With r²SCAN, we obtain for Ga$_{3}$MgRh$_{4}$ [Pmmm] a number of electrons in occupied 4d states per Rh atom of 8.5, a mean energy of the filled rhodium 4d states measured from the Fermi level of -2.74 eV, a number of electrons in occupied 4s states per Ga atom of 1.0, a mean energy of the filled gallium 4s states measured from the Fermi level of -7.74 eV, a number of electrons in occupied 4p states per Ga atom of 2.1 and a mean energy of the filled gallium 4p states measured from the Fermi level of -4.29 eV.
Calculations on Cr$_{4}$InNiSe$_{8}$ [F-43m] with r²SCAN yield a mean atomic volume of 21.2 Å³ per atom.
With r²SCAN, we obtain for MoPt4Cu [C2/m] a free-carrier plasma energy without interband screening of 5.20 eV, a smallest eigenvalue of the unscreened plasma frequency tensor of 3.80 eV, a LSPR quality factor −ε′/ε″ (λ = 633 nm) of 0.25, an absorptance averaged over the solar spectrum in the opaque limit of 29 %, a daylight transmittance of a 10 nm film of 11 % and a hyperbolic bandwidth of 0.00 eV.
With r2SCAN+U, we obtain for Ag$_{3}$CaFe$_{4}$O$_{12}$ [Im-3] a highest spin moment in any atom-centred sphere of 3.84 μB, an average spin splitting within 1 eV below the valence band maximum of 0.024 eV, a splitting between spin-up and spin-down bands averaged over the bottom 1 eV of empty states of 0.055 eV, a maximum spin polarisation of the current of 5 % and an energy change from the most favourable altermagnetic order to the most favourable competing order of -3.8 meV per magnetic atom.
With r²SCAN, we obtain for SrIrIn3 [P21/m] a free-carrier plasma energy without interband screening of 3.93 eV, a smallest eigenvalue of the unscreened plasma frequency tensor of 3.04 eV, a lowest bulk plasmon energy of 11.74 eV, a LSPR quality factor −ε′/ε″ (λ = 633 nm) of 0.28, an absorptance averaged over the solar spectrum in the opaque limit of 39 % and a daylight transmittance of a 10 nm film of 32 %.
Calculations on C$_{4}$UW$_{4}$ [P4/m] with r²SCAN yield a mean energy of the filled carbon 2p states measured from the Fermi level of -5.07 eV.
Calculations on AsCaCdH [R-3m] with r²SCAN yield a ΔE(VB1–VB2) of 0.00 eV.
Calculations on AgIr$_{5}$La$_{8}$ [I-4] with r²SCAN (remark: metallic, and in good metals electrons carry most of the heat) yield a Pugh's ratio B/G of 3.99, a longitudinal acoustic velocity of 2.99 km/s, a shear sound velocity of 1.30 km/s, a Debye velocity of 1.46 km/s, a Debye temperature θ$_{D}$ of 146 K and a minimum phonon thermal conductivity of 0.35 W/m-K.
Calculations on Au$_{2}$Ba$_{3}$Bi$_{4}$ [C2/m] with r2SCAN+rVV10 yield a free-carrier plasma energy without interband screening of 2.28 eV, a smallest eigenvalue of the unscreened plasma frequency tensor of 0.98 eV, a lowest bulk plasmon energy of 10.29 eV, an absorptance averaged over the solar spectrum in the opaque limit of 54 %, a daylight transmittance of a 10 nm film of 27 % and a hyperbolic bandwidth of 0.00 eV.
Calculations on Nb4FeGe3 [I4/mcm] with r²SCAN yield a G of 93.6 GPa, a Young's modulus of elasticity of 240 GPa, a Poisson coefficient of 0.28, a mass per unit volume of 8.44 g/cm^3, a bulk modulus under hydrostatic loading of 182 GPa and a universal anisotropy index A^U of 0.38.
Calculations on Ba$_{2}$H$_{5}$Rh [I4mm] with r²SCAN yield a ΔE(VB1–VB2) of 2.01 eV.
With r2SCAN+rVV10, we obtain for SrSbSe2F [P4/nmm] an imaginary part of the interband dielectric function at 3 eV of 3.5 and an imaginary part of the interband dielectric function at 5 eV of 2.5.
Calculations on Ba$_{3}$Ga$_{3}$Si [Imm2] with r²SCAN (remark: metallic, and in good metals electrons carry most of the heat) yield a Pugh's ratio B/G of 1.51, a longitudinal acoustic velocity of 3.45 km/s, a shear sound velocity of 2.05 km/s, a Debye velocity of 2.26 km/s, a Debye temperature θ$_{D}$ of 213 K and a minimum phonon thermal conductivity of 0.42 W/m-K.
With r²SCAN, we obtain for CuIn$_{3}$Ir$_{2}$La$_{3}$ [P-62m] a Bader volume averaged over La sites of 21.6 Å^3, a Bader volume averaged over Ir sites of 27.8 Å^3, a Bader volume averaged over Cu sites of 18.4 Å^3 and a Bader volume averaged over In sites of 23.1 Å^3.
Calculations on AgZn$_{3}$ [P-6m2] with r²SCAN yield a number of electrons in occupied 4d states per Ag atom of 9.9, a mean energy of the filled silver 4d states measured from the Fermi level of -5.28 eV, a number of electrons in occupied 3d states per Zn atom of 10 and a mean energy of the filled zinc 3d states measured from the Fermi level of -7.83 eV.
With r²SCAN, we obtain for Sc3Pd4Cd [R-3m] a (ρλ)_max (worst transport axis) of 10.8 ×10⁻¹⁶ Ω m².
Calculations on Zr2Pd2GaBi [I-42d] with r2SCAN shifted to the HSE06 gap with spin–orbit coupling yield a calculated blueshift of the absorption onset from the bandgap of 0.38 eV, an energy at which direct absorption first reaches 10 per micrometre of 1.40 eV, a linear absorption coefficient (direct transitions, 589 nm) of 45 per μm and an ideal solar cell efficiency for a 0.5 μm thick absorber with direct absorption only of 15.3 %.
Calculations on Sb$_{5}$Sc$_{6}$Sn [C2/m] with r2SCAN+rVV10 yield an E$_{f}$ of -1.02 eV/atom.
With r²SCAN, we obtain for Au$_{2}$Ca$_{3}$Pb$_{3}$ [P-62m] an imaginary part of the interband dielectric function at 0.5 eV of 41, an imaginary part of the interband dielectric function at 0.75 eV of 28, an imaginary part of the interband dielectric function at 1 eV of 44, an imaginary part of the interband dielectric function at 1.25 eV of 38, an imaginary part of the interband dielectric function at 1.5 eV of 30 and an imaginary part of the interband dielectric function at 2 eV of 15.
With r²SCAN, we obtain for Cu$_{3}$Sr$_{2}$Zn$_{2}$ [C2/m] an E$_{f}$ of -0.10 eV/atom.
Calculations on Ba$_{2}$Mg$_{4}$Sr$_{3}$ [P-3m1] with r²SCAN yield a fractional change in magnetic moment per fractional change in volume of -0.56 and a bulk modulus under hydrostatic loading of 16.4 GPa.
Calculations on Bi$_{2}$SnZr$_{6}$ [P-62m] with r²SCAN yield a calculated energy gap including spin-orbit interaction of 0.00 eV.
Calculations on BiP$_{2}$Sc$_{6}$Se$_{3}$ [C2/m] with r²SCAN yield a λ at the reflectance dip of 580 nm and a R at the reflectance dip of 31 %.
With r2SCAN+rVV10, we obtain for C$_{18}$H$_{15}$BrNO$_{3}$P [P-1] a H–N nearest-neighbor distance of 1.02 angstrom, a C–H nearest-neighbor distance of 1.08 angstrom, a C–C nearest-neighbor distance of 1.38 angstrom, a C–O nearest-neighbor distance of 1.40 angstrom, a P–O nearest-neighbor distance of 1.47 angstrom and a C–Br nearest-neighbor distance of 1.90 angstrom.
With r²SCAN, we obtain for Ir$_{3}$Ni$_{4}$ [I4/mmm] a size of the spin moment per nickel atom with spin-orbit interaction included of 0.81 μB.
Calculations on Cu$_{3}$MnO$_{12}$Se$_{4}$ [P-1] with r2SCAN+U yield a μ$_{0M}$ of 0.098 T.
Calculations on Ta2RhIrGe2 [Pm] with r²SCAN yield a calculated minimum vertical band gap in the presence of SOC of 1.16 eV.
With r2SCAN+rVV10, we obtain for Au$_{2}$BiSb [Pmmn] a number of electrons in occupied 5d states per Au atom of 9.6, a mean energy of the filled gold 5d states measured from the Fermi level of -5.10 eV, a number of electrons in occupied 6s states per Bi atom of 1.9, a mean energy of the filled bismuth 6s states measured from the Fermi level of -11.13 eV, a number of electrons in occupied 6p states per Bi atom of 3.2 and a mean energy of the filled bismuth 6p states measured from the Fermi level of -3.36 eV.
With r²SCAN, we obtain for CoCr$_{2}$Ir [I4/mmm] an unsigned quadrupole coupling constant (QCC) of Co of 42.8 MHz and a frequency of the uppermost Co NQR line of 8.80 MHz.
Calculations on Mo$_{3}$W [Cmcm] with r²SCAN yield a N(E$_{F}$) of 0.49 per eV per atom.
With r²SCAN, we obtain for scheelite-type strontium chromate a Pugh's ratio B/G of 2.39, a longitudinal acoustic velocity of 5.44 km/s, a shear sound velocity of 2.82 km/s, a Debye velocity of 3.16 km/s, a Debye temperature θ$_{D}$ of 392 K and a minimum phonon thermal conductivity of 1.1 W/m-K.
Calculations on In$_{2}$La$_{3}$Ni$_{4}$ [C2/m] with r²SCAN yield an E$_{f}$ of -0.39 eV/atom.